Computed values

Crystal & Symmetry & System & Functional & Substitution energy [eV] \\
\hline
ScTiMn₄ & F4̄3m, #216 & substitutional Zr impurity at the Sc site, 1 in 4 & DFT-PBEsol & -0.17 \\
MgMoIr₂ & P4/mmm, #123 & substitutional W impurity at the Mo site, 1 in 8 & DFT-r2SCAN & -0.04 \\